Simulation summary

compound  symmetry  case  theory  remark  result
Mg3PI3  Pm  -  vdW-DF2  doubtful  orientationally averaged effective hole mass (harmonic average) 0.663 m₀
Ga3IrY2  Cm  -  DFT (PBEsol)  -  ΔE_f -0.78 eV per atom
Ag3CuRh  Cm  -  MACE-MPA-0 (machine-learned potential)  -  B_0 108 GPa
iridium monoboride  P-6m2  -  DFT (PBEsol)  without LO-TO splitting  highest optical phonon frequency at Γ 563 cm⁻¹
PdKCsH2  I4mm  -  PET-MAD-S 1.6 (machine-learned potential)  without LO-TO splitting  highest optical phonon frequency at Γ 1639 cm⁻¹
GeHgSe2  R3m  lattice parameters set to SnHgSe2 values  r²SCAN+rVV10  -  mean nearest-neighbour distance 2.621 Å; mean distance between the germanium site and the 4 closest atoms 2.664 Å
Mn2La2O3Te2  I4/mmm  under biaxial strain of -2.4% in the (100) plane  PBEsol+SOC  -  calculated electronic band gap 0.19 eV
BiCuBaTe3  P2_1/m  -  DFT (PBEsol)  -  Hill-averaged shear modulus G_H 18.48 GPa; VRH Young's modulus 46.72 GPa; polycrystalline Poisson's ratio ν (Hill average) 0.264; longitudinal acoustic velocity (polycrystalline average) 2.921 km/s; transverse acoustic velocity v_T in polycrystalline form 1.653 km/s